Calculated properties

aqueous conversion of [Ce(C2O4)2(H2O)5] (capped square antiprismatic, singlet, ligand bound by 4 carboxyl O) to [Ce(C2O4)2(H2O)3] (capped trigonal prismatic, singlet, ligand bound by 4 carboxyl O), balanced by liquid water; ligand, in any protonation state: oxalate by ωB97M-V/SMD//B3LYP-D4 with no outer waters (remark: not checked against measurements) → standard Gibbs energy change (ΔG°, 25 °C) 2.9 kJ mol⁻¹
aqueous conversion of [Cr(C2HO4)(H2O)4]²⁺ (octahedral, quartet, ligand bound by 2 carboxyl O, protonated at carboxyl O) to [Cr(C2HO4)(H2O)5]²⁺ (octahedral, quartet, ligand bound by 1 carboxyl O, protonated at carboxyl O), balanced by liquid water; ligand, in any protonation state: oxalate by ωB97M-V/SMD//B3LYP-D4 with 12 explicit outer waters and a learned potential's vibrations (remark: not checked against measurements; unsure by about 10 kJ/mol) → standard Gibbs energy change (ΔG°, 25 °C) 15.0 kJ mol⁻¹
aqueous conversion of [MoO2(C2HO4)(C2H2O4)(C2O4)]⁻ (distorted octahedral, singlet, ligand bound by 4 carboxyl O, protonated at carboxyl O ×3) to [MoO2(C2HO4)3]⁻ (octahedral, singlet, ligand bound by 4 carboxyl O, protonated at carboxyl O ×3), balanced by liquid water; ligand, in any protonation state: oxalate by ωB97M-V/SMD//B3LYP-D4 with no outer waters (remark: not checked against measurements) → standard Gibbs energy change (ΔG°, 25 °C) -1.4 kJ mol⁻¹
aqueous conversion of [Mo(HPO4)(H2O)5]⁺ (octahedral, quartet, ligand bound by 1 phosphoryl O, protonated at phosphoryl O) to [Mo(HPO4)(H2O)4]⁺ (octahedral, quartet, ligand bound by 2 phosphoryl O, protonated at phosphoryl O), balanced by liquid water; ligand, in any protonation state: phosphate by PBE0-D3(BJ)/SMD//B3LYP-D4 with no outer waters (remark: not checked against measurements) → standard Gibbs energy change (ΔG°, 25 °C) 17.1 kJ mol⁻¹
aqueous conversion of [MoO2(C6H4O2)(C6H5O2)(H2O)]⁻ (distorted octahedral, singlet, ligand bound by 3 phenolic O, protonated at phenolic O) to [MoO(C6H4O2)2(OH)]⁻ (octahedral, singlet, ligand bound by 4 phenolic O), balanced by liquid water; ligand, in any protonation state: catecholate by r2SCAN-D4/SMD//B3LYP-D4 with no outer waters (remark: not checked against measurements) → standard Gibbs energy change (ΔG°, 25 °C) -9.7 kJ mol⁻¹
aqueous conversion of [Ce(SO4)(OH)(H2O)7]⁺ (tricapped trigonal prismatic, singlet, ligand bound by 1 sulfuryl O) to [Ce(SO4)(OH)(H2O)5]⁺ (square antiprismatic, singlet, ligand bound by 2 sulfuryl O), balanced by liquid water; ligand, in any protonation state: sulfate by ωB97M-V/SMD//B3LYP-D4 with no outer waters (remark: not checked against measurements) → standard Gibbs energy change (ΔG°, 25 °C) -18.5 kJ mol⁻¹
the aqueous conversion of [Mg(C6H4O2)(OH)(H2O)2]⁻ (trigonal bipyramidal, singlet, ligand bound by 2 phenolic O) to [Mg(C6H4O2)(OH)(H2O)4]⁻ (octahedral, singlet, ligand bound by 1 phenolic O), balanced by liquid water; ligand, in any protonation state: catecholate by ωB97M-V/SMD//B3LYP-D4 with 12 explicit outer waters and a learned potential's vibrations (remark: not checked against measurements; unsure by about 10 kJ/mol) → standard Gibbs energy change (ΔG°, 25 °C) 7.0 kJ mol⁻¹
aqueous conversion of [Ru(C2H6O7P2)(H2O)4] (octahedral, singlet, ligand bound by 2 phosphoryl O, protonated at alcohol O and phosphoryl O ×2) to [Ru(C2H6O7P2)(H2O)5] (octahedral, singlet, ligand bound by 1 phosphoryl O, protonated at alcohol O and phosphoryl O ×2), balanced by liquid water; ligand, in any protonation state: 1-hydroxyethane-1,1-diphosphonate by ωB97M-V/SMD//B3LYP-D4 with 12 explicit outer waters and a learned potential's vibrations (remark: not checked against measurements; unsure by about 10 kJ/mol) → standard Gibbs energy change (ΔG°, 25 °C) 18.0 kJ mol⁻¹
aqueous conversion of [Cd(C3H2O4)2(H2O)3]²⁻ (octahedral, singlet, ligand bound by 3 carboxyl O) to [Cd(C3H2O4)2(H2O)2]²⁻ (trigonal bipyramidal, singlet, ligand bound by 3 carboxyl O), balanced by liquid water; ligand, in any protonation state: malonate by PBE0-D3(BJ)/SMD//B3LYP-D4 with no outer waters (remark: not checked against measurements) → standard Gibbs energy change (ΔG°, 25 °C) -1.7 kJ mol⁻¹
aqueous conversion of [Co(C7H3NO4)(H2O)3] (distorted octahedral, quartet, ligand bound by 2 carboxyl O and 1 ring N) to [Co(C7H3NO4)(H2O)2] (trigonal bipyramidal, quartet, ligand bound by 2 carboxyl O and 1 ring N), balanced by liquid water; ligand, in any protonation state: dipicolinate by r2SCAN-D4/SMD//B3LYP-D4 with no outer waters (remark: not checked against measurements) → standard Gibbs energy change (ΔG°, 25 °C) 18.9 kJ mol⁻¹
aqueous conversion of [Ce(C2H3O2)2(H2O)6]²⁺ (bicapped square antiprismatic, singlet, ligand bound by 4 carboxyl O) to [Ce(C2H3O2)2(H2O)7]²⁺ (capped square antiprismatic, singlet, ligand bound by 2 carboxyl O), balanced by liquid water; ligand, in any protonation state: acetate by r2SCAN-D4/SMD//B3LYP-D4 with no outer waters (remark: not checked against measurements) → standard Gibbs energy change (ΔG°, 25 °C) 18.0 kJ mol⁻¹
aqueous conversion of [Ru(NH3)4(H2O)2]⁴⁺ (octahedral, triplet) to [Ru(NH3)4(H2O)3]⁴⁺ (capped trigonal prismatic, singlet), balanced by liquid water by r2SCAN-D4/SMD//B3LYP-D4 with no outer waters (remark: not checked against measurements) → standard Gibbs energy change (ΔG°, 25 °C) 29.7 kJ mol⁻¹